DFT results

Compound; Space group; Theory; ε1 at 633 nm; Imaginary part of the relative permittivity at 633 nm
BaSr2Pd2; P4/mbm; DFT-r2SCAN; -0.02; 15
Mg4Ir3Zn; I4/mmm; DFT-r2SCAN; -13; 19
Sr2YPt9; R-3m; DFT-r2SCAN; -8.5; 21
Ca2Au2Ga; C2/m; DFT-r2SCAN; -8.2; 14
Ca2MgPd2; C2/c; DFT-r2SCAN; -9.6; 8.9
BaNi2Si2; Cmcm; DFT-r2SCAN; -1.8; 15
Pd7SnSb2; I4/mmm; DFT-r2SCAN; -7.8; 17
Y2ScZnC; P4/mmm; DFT-r2SCAN; 4.4; 11